We ran r2SCAN+rVV10//rev-vdW-DF2 on the reaction 13/4 IrSi(s) + [IrCl3]2(g) → 7/4 Ir3Si(s) + 3/2 SiCl4(g) (remark: this method missed its lab check, putting depositions too far uphill) and found that its ΔE_elec of reaction is -6.82 eV, its ΔG at 200 °C with each gas at 1 bar is -6.98 eV, its ΔG at 300 °C with each gas at 1 bar is -7.01 eV and its ΔG at 400 °C with each gas at 1 bar is -7.03 eV. We ran rev-vdW-DF2 on decomposition of adsorbed CHCHCH to adsorbed C2H2 and adsorbed CH on Ni/Si-terminated NiSi(111) (remark: not checked against measurements) and found that its ΔE of reaction with adsorbates at infinite separation is 0.18 eV. When the reaction O-H* + MoO2Cl2 → O-MoO2Cl* + HCl on OH-terminated amorphous HfO2 (6.7 OH nm⁻²) (1.19 nm² cell, gas at 10 Pa) is calculated with transition-state theory on r2SCAN+rVV10 (remark: this method missed its lab check on sticking probabilities; a lower path may exist; one patch of a glass that a learned potential made; with estimated vibrations), the common logarithm of the net per-site reaction rate in s⁻¹ at 150 °C, competition from other reactions ignored is 4.0, the common logarithm of the net per-site reaction rate in s⁻¹ at 250 °C, competition from other reactions ignored is 4.2, the common logarithm of the net per-site reaction rate in s⁻¹ at 350 °C, competition from other reactions ignored is 4.2 and the common logarithm of the net per-site reaction rate in s⁻¹ at 450 °C, competition from other reactions ignored is 4.1. When an O atom (bonded to 2 In, 1 Ga and 1 Zn; 3.09 Å from the defect) at an O vacancy (charge +2; the missing O was bonded to 1 In, 1 Ga and 1 Zn; nearest metals In at 2.8 Å, Zn at 2.9 Å, Ga at 3.1 Å, In at 3.3 Å and Ga at 3.5 Å) in amorphous indium gallium zinc oxide with an atomic ratio of In:Ga:Zn = 2:3:1 is calculated with HSE06 on r2SCAN geometries (remark: such values missed their lab check; a learned potential made the glass; includes a lasting rearrangement of the glass), the ¹⁷O NMR quadrupolar coupling parameter C_Q is -1.96 MHz. We ran harmonic transition-state theory on rev-vdW-DF2 on the reaction Ta((CH3)3CN)(N(CH3)2)* → Ta((CH3)3CN)* + N(CH3)2* on N-terminated ε-TaN(10-11) (remark: this method missed its lab check on barriers; only an estimate, as no saddle converged) and found that its log10 of the rate constant of the forward reaction in s⁻¹ at 200 °C is 7.0, its log10 of the rate constant of the forward reaction in s⁻¹ at 300 °C is 8.0, its log10 of the rate constant of the forward reaction in s⁻¹ at 400 °C is 8.8 and its log₁₀(k_−1/s⁻¹), reverse step, per site with θ = 1 for each reacting adsorbate, T = 300 °C is 11.2. We ran HSE06 on r2SCAN+rVV10 geometries on tetragonal (P42/nmc) Hf0.5Zr0.5O2 with Al on 3.12% of the cation sites, Y on 3.12% of the cation sites and compensating vacancies on 1.56% of the O sites (stress-free, one quasi-random Hf15Zr15AlYO63 cell) (remark: not checked against measurements) and found that its HOMO offset relative to the polar orthorhombic Pca2_1 phase, with levels aligned at the anions is -0.10 eV and its conduction band minimum relative to that of the polar Pca21 phase (aligned at the anions) is 0.36 eV. When Ga on Ge's site in rutile GeO2 in P42/mnm (in its lowest form at each charge) is calculated with HSEsol (remark: not checked against measurements), the V_rel (q = 0) is 3.7 Å^3. When an adlayer of atomic Ru on Ru(10-15) (1.35 nm² cell) is calculated with rev-vdW-DF2 (remark: not checked against measurements), the average formation energy per adsorbed species at 0.7 per square nanometre, referred to solid ruthenium is 0.42 eV, the average formation energy per adsorbed species at 5.9 per square nanometre, referred to solid ruthenium is 0.04 eV, the average formation energy per adsorbed species at 8.9 per square nanometre, referred to solid ruthenium is 0.03 eV and the average formation energy per adsorbed species at 17.7 per square nanometre, referred to solid ruthenium is 0.03 eV. When the Σ3 (110)/(114)[1-10] asymmetric tilt grain boundary in fluorite CoSi2 is calculated with r2SCAN + Landauer transport (remark: this method missed its lab check on pure metals' clean boundaries; a lower structure may exist), the AR is 1.70 fΩ m², the mean electron reflectivity seen from the (110) grain is 57.7 %, the mean electron reflectivity seen from the (114) grain is 57.5 % and the Landauer conductance per unit area is 0.3389 ×10¹⁵ S/m². We ran transition-state theory on ωB97M(2)//PBE0-D3(BJ) on the gas-phase reaction ZnMe(OMe) → ZnHMe + HCHO (remark: not checked against measurements) and found that its log10 k∞ (s⁻¹) at 200 °C is -5.2, its log10 k∞ (s⁻¹) at 300 °C is -2.0 and its log10 k∞ (s⁻¹) at 400 °C is 0.3. When the reaction ring-C6* → chain-C6* on Al/Co-terminated CoAl(110) (chain-C6: a chain of bare carbon atoms, ring-C6: a ring of bare carbon atoms) is calculated with r2SCAN+rVV10//rev-vdW-DF2 (remark: the same calculation in rev-vdW-DF2 missed its lab check; the slab's lower magnetic state isn't used), the forward barrier E_a,fwd, referenced to the adsorbed reactant is 0.95 eV. When gallium- and lutetium-codoped wurtzite AlN, with 8.33% and 8.33% of cation sites occupied, respectively (stress-free, one quasi-random Al40Ga4Lu4N48 cell) is calculated with HSE06 (remark: not checked against measurements), the lattice parameter a is 3.163 Å and the lattice parameter c is 5.037 Å.